First-principles data

Formula; Symmetry; Case; Method; (11-20) out-of-plane strain [%]
corundum-type Mg4Ta2O9; -; (11-20) biaxial strain, ε = +3%; r²SCAN; -2.071
In2AlP3; P3m1, #156; (11-20) biaxial strain, ε = -1%; PBE; 0.676